Computed values

We ran r2SCAN+rVV10 on a statistically disordered mixed crystal of Zr0.256Ti0.744S2 [P-3m1] and found that its cell volume per atom is 20.2 Å3/atom. We ran r2SCAN meta-GGA on the (11-2) surface of La5Ti2O12 [C2/m] (ending in O over TiO4, O and 5 La) and found that its mean in-plane tensile surface stress is 0.5 N/m. We ran r2SCAN+rVV10 with HSE06 band edges on Te on Zn's site in Zn3BeTe4 [I-42m] (site 2a at 0 0 0) and found that its ε(2+/+) − Ev is 0.07 eV, its Ec − ε(2+/+) is 2.71 eV, its ε(+/0) − Ev is 0.55 eV, its Ec − ε(+/0) is 2.23 eV, its ε(0/-) − Ev is 1.45 eV and its Ec − ε(0/-) is 1.33 eV. When the (010) surface of TmAu3 [Pmmn] (ending in 2 Au over TmAu) is calculated with r2SCAN meta-GGA, the workfunction is 5.01 eV. We ran PBE0 on H_i–P_Si in beta-Si3N4 [P6_3/m] and found that its binding energy Eb for P_Si⁺ + H_i⁺ -> (P_Si–H_i)²⁺ (energy cost of separating the pair) is -0.63 eV, its binding energy Eb for P_Si⁺ + H_i⁻ -> (P_Si–H_i)⁰ (energy cost of separating the pair) is 1.44 eV and its binding energy Eb for P_Si⁻ + H_i⁻ -> (P_Si–H_i)²⁻ (energy cost of separating the pair) is 0.84 eV. We ran r2SCAN+U on the (010) surface of BaMnP2O7 [P21/c] (ending in P over O, from the bulk band edges) and found that its electron affinity χ is 1.13 eV. When orthorhombic La1 O5 Ti2 (010) [Pmmn] (O-terminated, with Ti beneath) is calculated with r2SCAN meta-GGA, the mean in-plane tensile surface stress is 1.9 N/m. When a Ti_Mg center in pseudobrookite MgTi2O5 is calculated with r2SCAN with HSE06 band edges (remark: further charges may be stable), the PL band width W(300 K) for hole capture by the +1 state is 0.64 eV. When a V_In center in triclinic In2 Se3 Te1 Zn1 [P1] (at (0.49, 0.52, 0.0), Wyckoff 1a) is calculated with HSE06 hybrid DFT, the ε(2+/+) − Ev is 0.21 eV, the Ec − ε(2+/+) is 1.45 eV, the ε(+/-) − Ev is 0.71 eV, the Ec − ε(+/-) is 0.95 eV, the ε(-/2-) − Ev is 1.16 eV and the Ec − ε(-/2-) is 0.50 eV. We ran HSE06 hybrid DFT on an Al_Zr center in monoclinic Ca1 F2 Na2 O7 Si2 Zr1 [P2_1/c] (remark: further charges may be stable) and found that its ε(0/-) − Ev is 1.02 eV and its Ec − ε(0/-) is 5.72 eV. We ran r2SCAN on a learned potential's paths on V_Ca migration in tetragonal B1 Ca1 N1 Pd1 [P4/nmm] (path: the easiest) and found that its diffusion energy barrier is 1.41 eV. When a Mn_Ga center in hexagonal Ga1 K6 Na3 Sb4 [P6_3/mmc] is calculated with r2SCAN+rVV10 with HSE06 band edges, the zero-phonon transition energy for hole capture by the q = -1 defect is 0.87 eV, the lattice relaxation energy for hole capture by the -1 charge state is 0.28 eV, the average vibrational quantum for hole capture by a center of charge -1 is 17 meV, the lower bound on the Huang–Rhys factor S for hole capture in charge state -1 is 16.5, the classical barrier for nonradiative hole capture in charge state -1 is 0.32 eV and the photoluminescence peak energy for radiative recombination of a valence-band hole with the defect in charge state -1 is 0.59 eV. We ran r2SCAN meta-GGA on melilite-type Ba2MgGe2O7 and found that its cell volume per atom is 16.3 Å3/atom. When a Pb_Tl center in rhombohedral Nd1 S2 Tl1 [R-3m] (in the growth environment that most promotes this defect) is calculated with r2SCAN+rVV10 with HSE06 band edges, the E_form at the VBM (q = +1) is -0.48 eV and the E_form at the VBM (q = -1) is 3.06 eV. When interstitial Si in BaSi(PO4)2 [C2/m] is calculated with r2SCAN with HSE06 band edges, the zero-phonon transition energy for hole capture by the q = -1 defect is 5.65 eV, the lattice relaxation energy for hole capture by the -1 charge state is 1.84 eV, the photoluminescence peak energy for radiative recombination of a valence-band hole with the defect in charge state -1 is 3.81 eV and the PL band width W(300 K) for hole capture by the -1 state is 0.83 eV. We ran r2SCAN meta-GGA on wurtz-stannite Cu2MnSiS4 (110) (MnS-terminated, with CuS beneath, from the bulk band edges) and found that its ionisation energy is 5.22 eV. We ran r2SCAN+U on the (110) surface of AgFe(SO4)2 [C2/m] (ending in O over S and O) and found that its Fe magnetic moment (topmost sites, within atomic spheres) is 3.87 μ_B. We ran HSE06 hybrid DFT on Ba on Hf's site next to W on Hf's site in monoclinic HfO2 [P21/c] and found that its total magnetic moment in charge state +1 is 1 μ_B, its total magnetic moment in charge state 0 is 0 μ_B, its total magnetic moment in charge state -1 is 1 μ_B and its total magnetic moment in charge state -2 is 2 μ_B. When a V_O center in rhombohedral Ba3 Lu4 O9 [R3] (9b site (0.0, 0.54, 0.58)) is calculated with HSE06 hybrid DFT (remark: further charges may be stable), the ε(2+/+) − Ev is 3.17 eV, the Ec − ε(2+/+) is 1.93 eV, the ε(+/0) − Ev is 3.92 eV and the Ec − ε(+/0) is 1.18 eV. When Ti_In–C_O in bixbyite In2O3 is calculated with HSE06 hybrid DFT, the total magnetic moment in charge state +2 is 1 μ_B and the total magnetic moment in charge state +1 is 0 μ_B. When orthorhombic Ba2 S4 Ti1 (010) [Pnma] (S-terminated, with Ba2TiS2 beneath, from the bulk band edges) is calculated with HSE06 hybrid DFT, the electron affinity χ is 3.31 eV. When a F_S center in δ-GeS2 [I4_1/acd] (on the 16d position, fractional coordinates 0, 0.25, 0.01) is calculated with r2SCAN+rVV10 with HSE06 band edges, the zero-phonon line energy E_ZPL for capture of an electron by the defect with charge +1 is 1.71 eV, the relaxation energy E_rel (electron capture, initial charge +1) is 0.99 eV, the mean energy of the phonons coupled to electron capture by a center of charge +1 is 18 meV, the Huang–Rhys factor (lower bound) for electron capture in the +1 charge state is 54.4, the classical electron capture barrier ΔEb (initial charge +1) is 0.13 eV and the peak photon energy emitted if electron capture by the +1 charge state is radiative is 0.73 eV. We ran r2SCAN+rVV10 on the (001) surface of Y5AlTe4 [I4/m] (ending in Y5AlTe4 over Y5AlTe4) and found that its workfunction is 3.25 eV. We ran r2SCAN with HSE06 band edges on a N_As center in rhombohedral As2 Ru3 Ti2 [R3m] (lattice site 3a (0 0 0.25), growth environment most favourable for its incorporation) (remark: further charges may be stable) and found that its defect formation energy E^f for a mid-gap Fermi level is 4.10 eV.